Calculated properties

Compound  Symmetry  Case  Functional  Remark  Maximum PF/τ at 300 K [×10¹⁰ W/(m K² s)]  Maximum PF/τ at 600 K [×10¹⁰ W/(m K² s)]  Maximum PF/τ at 900 K [×10¹⁰ W/(m K² s)]
ZnSr2SbP  Cmc2_1, no. 36  free carriers (electrons)  r2SCAN with spin–orbit coupling  The undoped crystal's own electrons and holes change the coefficient by 10 μV/K or more up to 10¹⁹ per cm³ at 600 K and up to 10¹⁹ at 900 K, and the second set's often at heavier doping and lower temperature too. Those values, of which some even have their sign reversed, hang on the gap, and on giving electrons and holes the same relaxation time. r2SCAN usually makes a gap too narrow. HSE06 gives these bands a gap of 0.62 eV  6.3  12  18